Calculated properties

At the r2SCAN meta-GGA level, TiTa₂O₇ in C2/c shows a ρ_calc of 7.58 g/cm³ and a cohesive energy of 7.19 eV/atom.
At the r2SCAN meta-GGA level, LiSc₃Sb₂Te₂ in R-3m shows a total magnetic moment per atom of 0.00 Bohr magnetons per atom.
According to HSE06 hybrid DFT, Ac₂FeGaO₆ in C2/m has a computed energy band gap of 3.32 eV.
At the r2SCAN meta-GGA level, K₂Ba₂Zr₂Nb₁₀O₁₇F₂ in I4/mmm shows a V/N of 13.9 Å³ per atom.
According to r2SCAN meta-GGA, the (102) face of V₇FeB₈ in Pmm2 has a surface energy per unit area of 3.62 J/m².
According to r²SCAN+rVV10, In₂Se₂S in R3m has a total magnetic moment per atom of 0.00 Bohr magnetons per atom.
At the r2SCAN meta-GGA level, Cs3Ti8O8N4 in P-3m1 shows a formation enthalpy of -2.45 eV/atom.
At the r²SCAN+rVV10 level, alpha-ZnC₂O₄·2H₂O shows a formation enthalpy of -1.24 eV/atom.
According to r2SCAN meta-GGA, Rb₂Lu₂Ti₃O₁₀ in Pc has a total magnetic moment per atom of 0.00 Bohr magnetons per atom.
According to DFT (PBEsol), Hf4AgB6Bi in P3m1 has a total magnetic moment per atom of 0.00 Bohr magnetons per atom.
At the r2SCAN meta-GGA level, NbCr₄N in P4/nmm shows a shear modulus μ of 141 GPa and a modulus of elasticity of 329 GPa.
At the r2SCAN meta-GGA level, Cs₂MgF₄ in I4/mmm shows a bulk modulus of 38 GPa.
According to r²SCAN+rVV10, the (20-21) face of Li₂Rh₃Sn in P-3m1 has a WF of 4.00 eV.
According to r2SCAN meta-GGA, Zr₄Si₅Se in Cmcm has a bulk modulus of 130 GPa.
At the r2SCAN meta-GGA level, Hf₄SbTe in P4/nmm shows a shear modulus μ of 26 GPa and a modulus of elasticity of 74 GPa.
At the r2SCAN meta-GGA level, BaBi₂S₄ in C2/c shows a shear modulus μ of 7 GPa and a modulus of elasticity of 19 GPa.